Calculated properties

Se vacancy with one F atom added, near the a-Al₂O₃/ML-WSe₂ interface, d = 1.6 Å from interface 1 into ML WSe₂ | TASK (remark: one site in one model; one charge is only metastable; the same calculation in HSE06 missed its lab check) | CTL (-2/-3) referenced to the VBM of single-layer WSe₂ 1.99 eV
W vacancy near the interface of a-HfO₂ on single-layer WSe₂, 3.2 Å into the 2D WSe₂ monolayer from interface 2, 6 Se nearest neighbours | TASK (remark: one site in one model; the carrier is trapped on other atoms nearby; the same calculation in HSE06 missed its lab check) | CTL (0/-1) referenced to the VBM of single-layer WSe₂ 0.27 eV
interstitial H near the interface of h-BN on monolayer WSe2, 3.3 Å into the h-BN from interface 2, bonded to 1 N at charge +1, bonded to 2 B at charge -1 | HSE06+D3(BJ) (remark: one site in one model; a metastable level; includes a wider rearrangement of the stack; not converged with the cell's size; this method missed its lab check) | CTL (0/-1) referenced to the VBM of single-layer WSe₂ 0.64 eV | thermodynamic (0/-1) charge-state transition level below the CB minimum of single-layer WSe₂ 1.11 eV | transition level above valence band of h-BN (0/-1) 2.15 eV | transition level below conduction band of h-BN (0/-1) 3.38 eV